one-shot HSE06 on r2SCAN+rVV10 orbitals and geometries predicts that a free-standing (101) film of 5 cation layers cut from tetragonal (P42/nmc) ZrO2 (indexed on a 3.6 × 3.6 × 5.2 Å cell, at -1.5% biaxial strain, bare) (remark: not checked against measurements) has a surface energy per unit area (mean of both faces, relative to the equally strained crystal) of 1.05 J/m², an energy with respect to strain-free monoclinic bulk (P21/c) of 392.4 meV per cation and a ΔE_bulk of the parent crystal at the same strain vs. the strain-free m-phase (P21/c) of 103.1 meV per cation.
r2SCAN+rVV10 predicts that an unsupported (001) nanosheet comprising 8 cationic layers of m-HfO2 (P21/c) (O → 2 F substitution, 2 per 26 Å² on each side) (remark: not checked against measurements) has a surface energy per unit area (mean of both faces, relative to the crystal and free HF and H2O at 0 K) of -0.94 J/m², a relative energy ΔE with the bulk m-phase (P21/c) and isolated HF and H2O at 0 K as reference states of -193.5 meV per cation, a reaction energy ΔE_r of the pristine film with HF, releasing H2O, per O replaced by 2 F (negative if favourable) of -2.452 eV, a vacuum-level difference ΔE_vac between the two sides (absolute value) of 0.00 eV and a change in ionization potential relative to the bare film (from the bulk VBM, averaged over both surfaces) of 1.73 eV.
LDA on r2SCAN+rVV10 geometries gives an unsupported (-101) nanosheet comprising 8 cationic layers of m-Hf0.5Zr0.5O2 (P21/c) (Hf and Zr ordered on alternate planes, 3 peroxide-forming O added to each side of the 35 Å² slab cell) (remark: not checked against measurements) a surface energy per unit area (mean of both faces, relative to the crystal and free O2 at 0 K) of 1.76 J/m², a relative energy (references: bulk monoclinic P21/c and free O2, 0 K) of 481.1 meV per cation, an energy of the peroxide-bearing film minus that of the bare film and the O2 consumed, per added O of 0.133 eV and a vacuum-level difference ΔE_vac between the two sides (absolute value) of 0.00 eV.